Simulation summary

crystal, case, theory, remark, "Hf 4f7/2 core ionization energy (relative to the vacuum level of the surface with no adsorbate, calibrated using one experimental peak) [eV]"
bare monoclinic HfO2(-111), "surface Hf atom (bonded to 6 O, and to N of the adsorbate; 1.4 Å below the adsorbate-free surface's top heavy atom; one of 2 alike) beside intact adsorbed N2H4, coverage 0.76 per nm²", r2SCAN ΔSCF on r2SCAN+rVV10 geometries, "its lab check passed, but had no case like this; its calibration, in a metal, may not carry over; less sure for a transition metal in a compound", 21.66
amorphous SiO2 with 4.1 Si-CH3 groups/nm², "Hf atom (bonded to 4 I, and to 2 O of the surface) of intact adsorbed HfI4, 0.69 nm⁻² coverage", r2SCAN ΔSCF on r2SCAN+rVV10 geometries, "its lab check passed, but had no case like this; one small patch, and a learned potential made the glass; its calibration, in a metal, may not carry over; at best metastable, as a reacted form is lower; less sure for a transition metal in a compound", 21.79